Calculated properties

LiCdInSe3 (space group Cm) (+3% biaxial strain in the (010) plane) was studied in HSE06 hybrid DFT, where its computed smallest direct gap equals 1.843 eV, its hole mass (harmonic mean over directions) equals 0.470 m_e, its energy relative to the unstrained cell equals 9.873 meV/atom and its mean in-plane stress, positive in tension equals 1.889 GPa.

Within SevenNet-l3i5 (machine-learned potential), Au4In3Sb3 (space group P3m1) (-1% biaxial strain in the (0001) plane) is found to have an energy relative to the unstrained cell of 0.671 meV/atom and a mean in-plane stress, positive in tension of -0.425 GPa.